DFT results

Compound, Symmetry, Theory, Calculated smallest direct gap [eV]
tetragonal InGa2AlAs4, I-4, PBEsol, 0.545